DFT results

SCAN run on (100) Pb4Se3Te surface (P21/m, #11), 10.1 Å thin film (remark: doubtful: the cells may differ in a second way, such as a distortion that only some of them made, so their differences needn't come from the stated change) finished: theoretical min. direct gap = 1.253 eV
LAK run on (0001) PbCdO3 surface (R-3, #148), 10.0 Å thin film finished: theoretical min. direct gap = 1.113 eV
r2SCAN run on (001) ZnNaKO2 surface (C2/c, #15), 8.9 Å thin film finished: theoretical min. direct gap = 2.152 eV
HSE06 run on (010) AlGa3InSb5 surface (Cm, #8), 8.8 Å thin film finished: theoretical min. direct gap = 1.231 eV
PBEsol run on (100) MgBaAsF surface (P4/nmm, #129), 8.7 Å thin film finished: theoretical min. direct gap = 1.359 eV
PBEsol+D3(BJ) run on (010) ZnBa2NAs surface (P21/m, #11), 8.3 Å thin film finished: theoretical min. direct gap = 0.967 eV
HSE06 run on (100) CdFrP surface (P4/nmm, #129), 20.2 Å thin film finished: theoretical min. direct gap = 0.732 eV
HSE06+D3(BJ) run on ZrHfS2Se2 (C2/m, #12), 2D sheet, 3-layer slab finished: theoretical min. direct gap = 1.485 eV, direction-averaged hole mass m_h (harmonic mean) = 0.230 m_0
HSE06 run on (11-20) Al5PAsSb3 surface (R3m, #160), 4.2 Å thin film finished: theoretical min. direct gap = 2.463 eV
r2SCAN+D3(BJ) run on ZrSe3 (P21/m), sheet, 1 layer finished: theoretical min. direct gap = 1.019 eV
HISS run on Sb6SSe3Te5 (Cm), sheet, 2 layers finished: theoretical min. direct gap = 0.853 eV
sX-LDA run on Zr2Hf3S5Se5 (Cm, #8) finished: theoretical min. direct gap = 1.038 eV, direction-averaged hole mass m_h (harmonic mean) = 0.303 m_0
HSE06 run on SnBr2 (P-3m1, #164), 2D sheet, 4-layer slab finished: theoretical min. direct gap = 2.866 eV [lab value: bulk SnBr2 (Pnma): band gap = 3.4 eV]
HSE06 run on SrRbCl3 (Pnma, #62) finished: theoretical min. direct gap = 6.631 eV
HSE06 run on ScLuY2O6 (P21/c, #14) finished: theoretical min. direct gap = 6.085 eV
HISS run on ZnCaPH (P63mc, #186) finished: theoretical min. direct gap = 3.257 eV, direction-averaged hole mass m_h (harmonic mean) = 0.404 m_0
PBEsol run on Ir2NbYSb2 (Pmn21, #31) finished: theoretical min. direct gap = 1.014 eV
HSE06 run on (11-20) AlGa4P3As2 surface (R3m, #160), 5.9 Å thin film finished: theoretical min. direct gap = 1.169 eV
r2SCAN run on Ba2AuP (Fm-3m), (110) surface, 11.0 Å film finished: theoretical min. direct gap = 0.961 eV
HSEsol run on SnLa2I2 (P-3m1, #164), 2D sheet, thickness 1 layer finished: theoretical min. direct gap = 0.735 eV
N12-SX run on Na3LiWO5 (P-1), (110) surface, 8.7 Å film finished: theoretical min. direct gap = 5.017 eV
HSE06 run on (010) AuTlI6 surface (C2/m, #12), 11.2 Å thin film finished: theoretical min. direct gap = 2.145 eV
HSEsol run on Hf2ZrS4Se2 (C2), sheet, 3 layers finished: theoretical min. direct gap = 2.072 eV
HSE06 run on (11-20) Au2NiSb6 surface (P-31m, #162), 6.8 Å thin film (remark: doubtful: the gap is so narrow that the bands may be crossed or inverted) finished: theoretical min. direct gap = 0.104 eV
r2SCAN+D3(BJ) run on (110) CuY3O6 surface (P-1, #2), 11.5 Å thin film finished: theoretical min. direct gap = 1.042 eV
r2SCAN+D3(BJ)-ATM run on (110) Hg2CdSe2Te surface (Cmc21, #36), 6.6 Å thin film finished: theoretical min. direct gap = 1.549 eV
HSE06 run on (100) Pb7Se6Te surface (C2/m, #12), 13.6 Å thin film finished: theoretical min. direct gap = 1.390 eV
PBEsol run on Sn5MgTe6 (C2/m, #12) (remark: doubtful: the gap is so narrow that the bands may be crossed or inverted) finished: theoretical min. direct gap = 0.218 eV
r2SCAN run on MgRbSbBr6 (P312, #149) finished: theoretical min. direct gap = 3.360 eV
HISS run on (010) Al3In2As5 surface (Cm, #8), 8.3 Å thin film finished: theoretical min. direct gap = 2.315 eV
HSEsol run on ZrCa2O4 (Pbam, #55) finished: theoretical min. direct gap = 5.430 eV, direction-averaged hole mass m_h (harmonic mean) = 1.685 m_0
HSE06 run on (010) InCuS2 surface (Pna21, #33), 3.9 Å thin film finished: theoretical min. direct gap = 2.289 eV [lab value: bulk InCuS2 (tetragonal, I-42d): band gap = 1.5 eV (direct)]